Within r²SCAN, orthorhombic Ga<sub>7</sub>Co<sub>4</sub>Y<sub>3</sub> (Immm) is found to have an average volume per atom of 16.5 Å^3/atom.
Within r²SCAN+rVV10, triclinic Be<sub>2</sub>OsC<sub>6</sub>N<sub>6</sub> (P1) (remark: without LO-TO splitting) is found to have a highest-frequency Γ mode without LO–TO splitting of 2239 cm^-1.
KNa4Au (P4/mmm) was studied in r²SCAN, where its solar absorptivity of a planar surface equals 22 %, its −Re(ε)/Im(ε) at a wavelength of 555 nm equals 4.48, its optical reflectance for 555 nm light equals 86 %, its light transmittance τ<sub>v</sub> of a layer of thickness 10 nm under daylight illumination equals 69 % and its reflectance difference between polarizations at 555 nm equals 0 points.
cubic RbGeBr3 (Pm-3m) was studied in HSE06, where its theoretical band gap E<sub>g</sub> equals 0.89 eV. When RbGeBr3 (perovskite) is measured, the band gap is 2.74 eV.